First-principles data

[r2SCAN meta-GGA] interstitial Cl in amorphous Ga2O3, at a site where it rests at charge -1 as a chloride ion, with Cl bonded to Ga at 2.30 Å, Ga at 2.56 Å, Fermi level at the conduction band minimum, against ½Cl2 (remark: a learned potential made the glass; not checked against measurements; one site in one model): formation energy of the defect in the -1 charge state = -0.87 eV
[a collision-limit estimate on PBE0-D3(BJ)] gas-phase reaction [ZnH(OtBu)]2 → 2 ZnH(OtBu) (remark: not checked against measurements): upper-bound log10 k(p→∞) at 200 °C, with k in s⁻¹ = 1.1, upper-bound log10 k(p→∞) at 300 °C, with k in s⁻¹ = 4.3, upper-bound log10 k(p→∞) at 400 °C, with k in s⁻¹ = 6.5
[B2GP-PLYP-D3(BJ)//ωB97X-D3(BJ)] the gas-phase dissociative ionization e⁻ + Rh(hfac)(C2H4)2 → Rh(hfac)(C2H4) + C2H4⁺ + 2 e⁻, hfac: hexafluoroacetylacetonato (remark: not checked against measurements): thermodynamic threshold energy at 0 K = 12.29 eV
[TASK] hydrogen interstitial near the interface between monoclinic HfO2(001) and amorphous SiO2, depth of 6.3 Å in amorphous SiO2 from interface 1, 1 O neighbor(s) in charge state +1, 1 Si neighbor(s) in charge state -1 (remark: one site in one model; a metastable level in HSE06; its depth differs with its charge; the same calculation in HSE06 missed its lab check): defect level (0/-1) measured from the valence band edge of monoclinic HfO2 = 2.50 eV
[r2SCAN+rVV10] Pca2₁ ZrO2 with an uncompensated oxygen-vacancy concentration of 3.12% of the O sublattice, (111)-oriented layer strained +2% along both in-plane axes, Zr32O62 cell (remark: not checked against measurements): a-axis length = 5.314 Å, b lattice parameter = 5.103 Å, lattice parameter c = 5.099 Å
[r2SCAN+rVV10] Pca2_1 HfO2 (001) slab in vacuum (6 cation layers), polar axis along c, 1×2 supercell (52 Å²) with 2 OH⁻ adsorbed on the positive surface and 2 H⁺ on the negative surface, 2 Lu substituting for Hf and 1 oxygen vacancy, dopants in the outermost cation layer of the negative polar surface (remark: not checked against measurements; sensitive to the arrangement of H): change in the vacuum level difference across the slab relative to the undoped slab (positively polarised face minus negatively polarised face) = 0.18 eV
[r2SCAN meta-GGA] yttrium-doped Ga0.75Sc0.25N, rocksalt phase, doping level 16.7% of cation sites, zero pressure, one Ga28Sc12Y8N48 SQS (remark: not checked against measurements): a-axis length = 4.459 Å
[ωB97X-D3(BJ)] reactant complex of the gas-phase oxygen transfer Co(CO)2(NO) + N2O → CoO(CO)2(NO) + N2, multiplicity: singlet (remark: spin-contaminated): distance between the N and O atoms whose bond is broken in the reaction = 1.18 Å, Mayer bond order (MBO) of the N–O bond cleaved during the reaction = 1.86, Co-O internuclear distance for the bond formed in going from reactants to products = 4.34 Å, MBO(Co–O) for the bond formed during the reaction = 0.00
[rev-vdW-DF2] the reaction CHCHCHC* → CHCHC* + CH* on Co/Si-terminated CoSi(100) (remark: not checked against measurements): reaction energy relative to isolated adsorbed species, without coadsorbate interactions = 0.61 eV
[scalar-relativistic r2SCAN] an isolated pair of neutral Fe and Pt atoms, lowest electronic state found: energy difference ΔE between the second-lowest and lowest electronic configurations found at a separation of 1.6 Å = 0.80 eV, energy difference ΔE between the second-lowest and lowest electronic configurations found at a separation of 1.8 Å = 0.25 eV, energy difference ΔE between the second-lowest and lowest electronic configurations found at a separation of 2 Å = 0.17 eV
[RPBE//rev-vdW-DF2] NH3 adsorbed on the N/Ti termination of TiN(100) (remark: the same calculation in rev-vdW-DF2 missed its lab check): adsorption energy E_ads (negative = bound) = -0.37 eV
[r2SCAN+rVV10] orthorhombic antipolar ZrO2 (space group No. 61, Pbca) containing indium on 6.25% and niobium on 6.25% of its cation sites, zero pressure, one Zr28In2Nb2O64 SQS: average Bader charge of In = 2.04 e, average Bader charge of Zr = 2.69 e, average Bader charge of Nb = 2.88 e, average Bader charge of O = -1.33 e
[HSE06 (relaxed in HSE06) + transition-state theory with r2SCAN prefactors] V_O defect in amorphous InGaZnO4 with a low density of 5.53 g/cm³, model 8 (168 atoms/cell) (remark: a learned potential made the glass; not checked against measurements): log10 of the defect diffusion coefficient in cm²/s for charge state +2 at 100 °C = -19.1, log10 of the defect diffusion coefficient in cm²/s for charge state +2 at 200 °C = -15.6, log10 of the defect diffusion coefficient in cm²/s for charge state +2 at 300 °C = -13.4, log10 of the defect diffusion coefficient in cm²/s for charge state +2 at 400 °C = -11.8
[DFT (PBEsol)] anatase TiO2:Nd,Ta (1 Nd and 1 Ta at Ti sites, 8-formula-unit cell), most stable configuration found, cell and ions fully relaxed, P1 symmetry, ideal anatase axes (a ≤ b), single-domain response at fixed strain, T = 0 K (remark: the same calculation in r2SCAN+rVV10 missed its lab check; the cell is polar, so this may be a frozen ferroelectric's response): smallest principal value of the zero-frequency dielectric tensor = 24.0, second-largest principal static dielectric constant = 50.6, maximum static dielectric eigenvalue ε_max = 53.4
[r2SCAN+rVV10] one W atom on free-standing monolayer 1H-WSe2 with a vacancy of one W and three of its Se neighbours (cut from the upper face) (remark: not checked against measurements; a trap on the path costs more to leave; from below, a trap on the path costs more to leave; leaving the opening costs more): penetration barrier from above, relative to the landing site = 0.89 eV, out-of-plane diffusion barrier across the sheet from the bottom side, from the landing site = 0.11 eV
[spin-polarized r2SCAN+rVV10 on geometries relaxed without spin] MFM capacitor of tetragonal (P4mm) BaTiO3 (001) with its VN(001) top and bottom electrodes shorted, 17 cation planes thick, ending in TiO2, rock-salt VN strained to fit the film, abrupt single-domain model (remark: the same calculation in HSE06 missed its lab check; carriers spilled into the film in r2SCAN+rVV10, so barriers and fields reflect a pinned band edge, not the interface): n-type Schottky barrier with polarisation pointing away from the interface = -0.10 eV, n-type Schottky barrier with polarisation pointing towards the interface = -0.21 eV, depth of the valence-band maximum below the electrode Fermi level (P away from the interface) = 2.32 eV, Φp (P pointing toward the interface) = 2.43 eV